Calculated properties

| formula | space group | case | functional | remark | result | expt. |
|---|---|---|---|---|---|---|
| CdSiN2 | I-42d | +2.4% biaxial strain in the (001) plane, other dimensions held | r2SCAN | without LO-TO splitting | top zone-centre optical mode 876 1/cm | - |
| BaMnSO | P21/m | - | PBEsol | - | Voigt–Reuss–Hill shear modulus 36.02 GPa; Young's modulus (Voigt–Reuss–Hill average) 91.18 GPa; Γ-point frequency of the computational cell's topmost phonon branch 626.2 1/cm; νH 0.266; aggregate compressional wave velocity VP 4.632 km s⁻¹; transverse wave speed cT in a polycrystalline solid 2.617 km s⁻¹ | - |
| Nb3TiCN3 | P4mm | - | LDA | - | DOS within ~0.2 eV of EF 0.449 states/eV per atom | - |
| ZrAuIn | F-43m | - | PET-OMAD-S (machine-learned potential) | - | bulk modulus 114 GPa | - |
| Ga3AlP2N2 | Cmm2 | - | r2SCAN | - | ρ_calc 4.425 g/cm³; average distance from each atom to its closest neighbor 2.073 angstrom; a-axis lattice constant 7.017 angstrom; length of lattice vector b 7.059 angstrom; c-axis lattice parameter 4.942 angstrom; mean N-site bond distance (CN = 4) 2.032 angstrom | - |
| KLiO | Cmce | - | MS2 | doubtful: it includes the strain energy of another functional's geometry | formation energy from the elements -1.51 eV atom⁻¹ | - |
| NaSbSe2 | R-3m | +1.5% biaxial strain in the (11-20) plane, other dimensions held | PBEsol+D3(BJ) | - | computed band gap 0.66 eV | unstrained NaSbSe2 (Fm-3m): band gap = 1.3 eV (298 K, approximate) |
| MoVP | P-62m | - | HSE06 | - | DOS within ~0.2 eV of EF 0.483 states/eV per atom | - |